DFT results

Within PET-OMat-S (machine-learned potential), Nb3Co4Ag (C2/m) is found to have a mean atomic volume of 14 A^3/atom.

Ir2Si (#62) was studied in MACE-MPA-0 (machine-learned potential), where its mean atomic volume equals 14 A^3/atom.

Within DFT-r2SCAN, Bi2MgCaCs2 (#115) is found to have a mean atomic volume of 42 A^3/atom.

Within DFT-PBEsol, La2AsSb (P4/mmm) is found to have a mean atomic volume of 31 A^3/atom.

Within DFT-PBEsol, Co2ZrP2 (#139) is found to have a mean atomic volume of 12 A^3/atom.

Yb4H4Br3Cl (I4mm) was studied in DFT-HSE06, where its mean atomic volume equals 21 A^3/atom.

Within DFT-PBEsol, Pt2Rh4Sc2B (#139) is found to have a mean atomic volume of 14 A^3/atom.

Within DFT-r2SCAN, Ge2BiSbSe5 (Cm) is found to have a mean atomic volume of 28 A^3/atom.

Pd2NiIn3 (P4/mmm) was studied in DFT-r2SCAN, where its mean atomic volume equals 17 A^3/atom.

Within MACE-MPA-0 (machine-learned potential), LuLaO3 (#12) is found to have a mean atomic volume of 15 A^3/atom.

Ga4AgCuAs2Te4 (#21) was studied in vdW-DF2, where its mean atomic volume equals 31 A^3/atom.

Within DFT-PBEsol, RhTiP (#189) is found to have a mean atomic volume of 13 A^3/atom.